EAM (force field) predicts that CoPt2Ni (P4/mmm) (remark: without LO-TO splitting) has an ω_max(Γ) of 245 cm-1.
PBEsol gives Al₂GaLu₂N₅ (#166) (uniaxially strained by -2.4% along [11̄00]) (remark: without LO-TO splitting) an ω_max(Γ) of 718 cm-1.